DFT results

crystal; system; method; E_surf [J/m2]
hexagonal TaSi2 (0001) surface; 4.4-Å-thick slab; SevenNet-0 (machine-learned potential); 1.71